Q: What does DFT-PBE give for Al1 Ga1 In1 P3 [No. 156]?
A: The calculated smallest direct gap is 0.983 eV.